Calculated properties

crystal, space group, method, result
Tm3AuO6, "P-1, #2", r²SCAN, distance between the nearest gold and oxygen atoms 1.99 angstrom; distance between the nearest thulium and oxygen atoms 2.17 angstrom
K3Bi3NpSe8, R-3m, HSE, calculated band gap 2.1 eV
Y5Ru4Rh, P4/mmm, r²SCAN, R(450 nm) 36 %; R(550 nm) 43 %; R(633 nm) 49 %; R(650 nm) 50 %
Cu3B2P2O9(HPO4)(OH)2, "Cc, #9", HSE, calculated band gap 3.7 eV
Mn5Ru3, "Cmmm, #65", r²SCAN, R(450 nm) 62 %; R(550 nm) 61 %; R(633 nm) 61 %; R(650 nm) 61 %
Ba2H3F, Pmc21, r²SCAN shifted to the HSE06 gap, "n_a(589 nm) 1.87; n (E ∥ b, λ = 589 nm) 1.91; refractive index at 589 nm for light polarized along c 1.89"
MnAu2F8, "P-1, #2", r²SCAN+U+rVV10, "conduction-band mass along the layers 2.4 m0; electron DOS mass m_de 6.4 m0; 300 K effective density of conduction-band states N_C 4.1e+20 per cm³; gap to the next-higher conduction band in the same spin channel 0.08 eV; hole effective mass 12 m0; in-plane hole effective mass m*_h,∥ 7.9 m0"
Ti8Cu3Zn, "P4/mmm, #123", r²SCAN, width of the photon-energy range with hyperbolic dispersion 0.00 eV; ⟨ε_2^inter⟩ (800–2500 nm) 38
Fe2ScSnO6, P1, r²SCAN+U, elastic tensor component C45 -5.6 GPa; elastic tensor component C46 -8.4 GPa; elastic tensor component C56 3.6 GPa
ZrPtGa5, "P4/mmm, #123", r²SCAN, distance between the nearest platinum and gallium atoms 2.56 angstrom; shortest Ga–Ga bond length 2.81 angstrom; distance between the nearest zirconium and gallium atoms 2.87 angstrom
CuV5O12, C2, r²SCAN+U, elastic tensor component C44 26.9 GPa; elastic tensor component C55 32.5 GPa; elastic tensor component C66 44.6 GPa; elastic tensor component C15 -3.7 GPa; elastic tensor component C25 -5.7 GPa; elastic tensor component C35 -2.5 GPa
Ga2CrCl8, "C2/m, #12", r²SCAN+U+rVV10, "a-axis hole effective mass 5.3 m0; b-axis hole mass m_h,b 18 m0"
ScCuBeP2, "P3m1, #156", r²SCAN, electronic DOS at the Fermi energy 0.051 per eV per atom
CaYMgZn, F-43m, r²SCAN, free-carrier plasma energy without interband screening 4.38 eV; lowest-energy plasmon 11.19 eV; negative of the ratio of the real to the imaginary part of the permittivity at 633 nm 0.10; percentage of solar radiation absorbed by an opaque slab 42 %; light transmittance τ_v of a 10 nm layer 34 %; ⟨ε_2^inter⟩ (800–2500 nm) 23
PrBi2O4I, "P4/mmm, #123", r²SCAN, modulus of elasticity in shear 36.8 GPa; elastic modulus 93.5 GPa; Poisson's coefficient ν 0.27; ρ 8.00 g/cm3; bulk modulus −V(∂P/∂V) 61.6 GPa; A_U 1.3
Ce2MgCu2, "P4/mbm, #127", r²SCAN, maximum spin moment within an atomic sphere 0.97 μB; stabilization energy of the best altermagnetic state over the best competing magnetic state -5.2 meV per magnetic atom
Cs2HgAlBr5, "I4mm, #107", r²SCAN+rVV10, energy above the convex hull 44 meV atom⁻¹; cohesion energy 3.00 eV atom⁻¹; ρ 4.89 g/cm3; SOC-corrected formation energy -1.491 eV atom⁻¹
FeH2Cl2, "Cccm, #66", r²SCAN+U+rVV10, E_f -0.7 eV atom⁻¹
CaAu6In2, "C2/m, #12", r²SCAN, Fermi-level density of states g(E_F) in the presence of SOC 0.24 per eV per atom
Rh2CuSn4, "R-3m, #166", r²SCAN, interband ε_2 at 3 eV 13; interband ε_2 at 5 eV 9.1
Fr2KPbF6, "Fm-3m, #225", r²SCAN, distance between the nearest lead and fluorine atoms 2.24 angstrom; distance between the nearest potassium and fluorine atoms 2.56 angstrom; distance between the nearest francium and fluorine atoms 3.40 angstrom
Zr2Mo3Ge4, "P21/c, #14", r²SCAN, mean Bader effective charge Q_B of Zr 1.48 e; mean Bader effective charge Q_B of Mo 0.26 e; mean Bader effective charge Q_B of Ge -0.93 e
magnesium hydrogen sulfate, "P21/c, #14", r²SCAN shifted to the HSE06 gap, refractive index in the long-wavelength limit 1.54; high-frequency dielectric constant 2.38; index of refraction n for 589 nm light 1.55; optical birefringence (λ → ∞) 0.029; optical birefringence at 589 nm 0.030; Abbe no. 91
Sr2AgAs, Amm2, r²SCAN+rVV10, resistivity–mean free path product along the worst axis 631 ×10⁻¹⁶ Ω m²
Ba2MgAl2As4, C2/m, r²SCAN+rVV10, elastic tensor component C11 72.4 GPa; elastic tensor component C12 22.9 GPa; elastic tensor component C13 31.5 GPa; elastic tensor component C22 121 GPa; elastic tensor component C23 29.6 GPa; elastic tensor component C33 106 GPa
Y3HfRu4, "P4/mmm, #123", r²SCAN, elastic tensor component C11 258 GPa; elastic tensor component C12 81.0 GPa; elastic tensor component C13 78.6 GPa; elastic tensor component C33 245 GPa; elastic tensor component C44 48.1 GPa; elastic tensor component C66 47.5 GPa
PbMgF4, Cmc21, r²SCAN, m_e*[001] 0.72 m0; effective mass of electrons along the crystallographic a axis 0.87 m0; m_e*[010] 0.90 m0
Pd5Sn, "C2/m, #12", r²SCAN, Pd 4d contribution to N(E_F) in states per eV per Pd atom 0.50; Sn 5s contribution to N(E_F) in states per eV per Sn atom 0.12; Sn 5p contribution to N(E_F) in states per eV per Sn atom 0.26
Sr4SbAsI2, P2/m, r²SCAN+rVV10, calculated smallest direct gap including spin–orbit coupling (SOC) 1.29 eV
La2Pt3Al5, "Cmc21, #36", r²SCAN, number of 3p electrons per aluminum atom in filled states 2.1; band center ε_3p − E_F of occupied Al states -3.25 eV
La2NiO4, "I4/mmm, #139", r²SCAN+U, "electron DOS mass m_de 0.59 m0; 300 K effective density of conduction-band states N_C 1.1e+19 per cm³; gap to the next-higher conduction band in the same spin channel 1.22 eV; hole effective mass 1.0 m0; m*_DOS,h 2.9 m0; N_v at 300 K 1.3e+20 per cm³"
Pd8Si2S, "C2/m, #12", r²SCAN, free-carrier plasma energy without interband screening 3.98 eV; minimum Drude plasma frequency over polarization directions 3.01 eV; lowest-energy plasmon 17.22 eV; negative of the ratio of the real to the imaginary part of the permittivity at 633 nm 0.08; percentage of solar radiation absorbed by an opaque slab 42 %; light transmittance τ_v of a 10 nm layer 26 %